{"compound": "CuAl2PN4", "space_group": "I-42m", "method": "derived from r2SCAN and from AFQMC on cohesion (with the RPA's size correction)", "cohesive energy by AFQMC per volume [eV/Å³]": 0.525}
{"compound": "GaAlO3", "space_group": "R32", "method": "derived from r2SCAN and from AFQMC on cohesion (with the RPA's size correction)", "cohesive energy by AFQMC per volume [eV/Å³]": 0.627}
{"compound": "Li5InO4", "space_group": "Pmmn", "method": "derived from r2SCAN and from AFQMC on cohesion (with the RPA's size correction)", "cohesive energy by AFQMC per volume [eV/Å³]": 0.388}
{"compound": "MgSi(BO3)2", "space_group": "R-3", "method": "derived from r2SCAN and from AFQMC on cohesion (with the RPA's size correction)", "cohesive energy by AFQMC per volume [eV/Å³]": 0.773}